* rock-salt YN, ε_[110] = -1.6%, uniaxial: PET-OMat-S+D3(BJ) (machine-learned potential) lowest zone-center optical phonon frequency (negative if imaginary) 163.8 cm⁻¹
* ordered Ge0.75Si0.25 [P-4m2], +3% [100]/[001] shear strain: GFN1-xTB (tight binding) lowest zone-center optical phonon frequency (negative if imaginary) 70.11 cm⁻¹
* V2MnCoAs2 [R3m]: PET-OMat-S (machine-learned potential) lowest zone-center optical phonon frequency (negative if imaginary) 132.2 cm⁻¹
* ZrTiPt2Si4 [Pm]: PET-MAD-S 1.6 (machine-learned potential) lowest zone-center optical phonon frequency (negative if imaginary) 98.39 cm⁻¹
* ordered Si0.5Ge0.5 [P63/mmc], ε_[11-20] = -1.2%, uniaxial: Tersoff (force field) lowest zone-center optical phonon frequency (negative if imaginary) 76.76 cm⁻¹
* Co2ZrSi6 [P-3m1]: PET-OMat-S (machine-learned potential) lowest zone-center optical phonon frequency (negative if imaginary) 112.9 cm⁻¹
* Ti3CuAl2 [P2/m]: EAM (force field) lowest zone-center optical phonon frequency (negative if imaginary) 73.81 cm⁻¹
* TiIrSi2 [Pmmm]: PET-OMat-S (machine-learned potential) lowest zone-center optical phonon frequency (negative if imaginary) 97.34 cm⁻¹
* Zn5Pb [R32]: PET-OMAD-S (machine-learned potential) lowest zone-center optical phonon frequency (negative if imaginary) 16.17 cm⁻¹
* TiSnS [P3m1]: MACE-MPA-0 (machine-learned potential) lowest zone-center optical phonon frequency (negative if imaginary) 43.66 cm⁻¹
* BaAl2HfO6 [P4/mmm]: DFT (PBEsol) lowest zone-center optical phonon frequency (negative if imaginary) -223.0 cm⁻¹
* ZrTi2N3 [I4/mmm], ε_biax = -1% in the (001) plane: DFT (PBEsol) lowest zone-center optical phonon frequency (negative if imaginary) 184.5 cm⁻¹
* Ga2CS [R3m], uniaxial strain ∥ [0001]: +2%, transverse dimensions constant: PET-OMat-S (machine-learned potential) lowest zone-center optical phonon frequency (negative if imaginary) 96.03 cm⁻¹
* SnMgTe2 [R-3m]: PET-OMat-S (machine-learned potential) lowest zone-center optical phonon frequency (negative if imaginary) 55.17 cm⁻¹
* K2PtC2 [P-3m1]: r2SCAN meta-GGA lowest zone-center optical phonon frequency (negative if imaginary) 56.89 cm⁻¹
* Sr4Bi2O [I4/mmm]: DFT (PBEsol) lowest zone-center optical phonon frequency (negative if imaginary) -51.62 cm⁻¹
* NbWV2O8 [P2/m]: PET-OMat-S (machine-learned potential) (remark: doubtful: it relaxed to a cell whose proportions differ from the given one's by over 8%) lowest zone-center optical phonon frequency (negative if imaginary) -145.5 cm⁻¹
* Zr3GeO8 [P-43m]: LAK lowest zone-center optical phonon frequency (negative if imaginary) 143.6 cm⁻¹
* ordered Ge0.25Si0.75 [Pmn21], ε_biax = +1.5% in the (001) plane: r2SCAN meta-GGA lowest zone-center optical phonon frequency (negative if imaginary) 107.7 cm⁻¹
* LuInGa2O6 [P-3m1]: r2SCAN meta-GGA lowest zone-center optical phonon frequency (negative if imaginary) 80.47 cm⁻¹
* ordered Ge0.5Si0.5O2 [Cmmm], ε_[100] = +2.4%, uniaxial: DFT (PBE) lowest zone-center optical phonon frequency (negative if imaginary) 189.4 cm⁻¹, ⟨ε∞⟩ 3.967
* PbAs2O6 [P-31m]: PET-OMat-S (machine-learned potential) lowest zone-center optical phonon frequency (negative if imaginary) 78.75 cm⁻¹
* InGa4Sb3As2 [R3m]: PET-OMAD-S (machine-learned potential) lowest zone-center optical phonon frequency (negative if imaginary) 28.68 cm⁻¹
* NiAg [P-6m2]: PET-OMat-S (machine-learned potential) lowest zone-center optical phonon frequency (negative if imaginary) 96.30 cm⁻¹
* InGaAlP3 [Cm]: DFT (PBEsol) lowest zone-center optical phonon frequency (negative if imaginary) 79.34 cm⁻¹
* CdI2-type HfSe2: PET-OMat-S+D3(BJ) (machine-learned potential) lowest zone-center optical phonon frequency (negative if imaginary) 88.29 cm⁻¹
* EuAl4 [I4/mmm]: DFT (PBEsol) lowest zone-center optical phonon frequency (negative if imaginary) 94.26 cm⁻¹
* ordered Ga0.5Al0.5N [R3m]: DFT (PBE) lowest zone-center optical phonon frequency (negative if imaginary) 185.9 cm⁻¹
* AgCu2In [Pm]: SevenNet-l3i5 (machine-learned potential) lowest zone-center optical phonon frequency (negative if imaginary) 61.14 cm⁻¹
* ZrGe4SiN8 [C2/m]: PET-OMat-S (machine-learned potential) lowest zone-center optical phonon frequency (negative if imaginary) 69.06 cm⁻¹
* Cu4NH [P-43m], ε_biax = -1.2% in the (001) plane: PET-OMat-S (machine-learned potential) lowest zone-center optical phonon frequency (negative if imaginary) 63.22 cm⁻¹
* PtNiSi [F-43m]: DFT (PBE) lowest zone-center optical phonon frequency (negative if imaginary) 182.1 cm⁻¹